First-principles data

| Compound | Symmetry | Theory | Formation energy [eV/atom] |
|---|---|---|---|
| Mn5O9 | P2/m | r2SCAN+U | -1.85 |
| PTeO4F | P4/n | r2SCAN+D4 | -1.96 |
| SmPt2Si2 | I4/mmm | DFT-PBE | -1.03 |
| RbLi2AlF6 | R-3c | DFT-r2SCAN | -3.46 |
| TaNF | P21/c | DFT-r2SCAN | -1.97 |
| hafnium silicon selenide (HfSiSe) | P4/nmm | DFT-r2SCAN | -1.10 |
| CsCrSbAs | I4/mmm | r2SCAN+rVV10 | -0.41 |
| Na2Hf3BS4 | R-3m | DFT-r2SCAN | -1.53 |